DFT results

1. bare RuAl (110) substrate, surface Ru atom (bonded to 6 Al and 4 Ru, and to 2 C and Co of the adsorbate; 0.2 Å above the adsorbate-free surface's top heavy atom) beside intact adsorbed dicobalt hexacarbonyl tert-butylacetylene, coverage 1.00 per nm²: RPBE ΔSCF on r2SCAN+rVV10 geometries (remark: its lab check passed, but had no case like this; at best metastable, as a reacted form is lower) ruthenium 3d5/2 core-electron binding energy shift (ΔCEBE) from the same level in the substrate 0.63 eV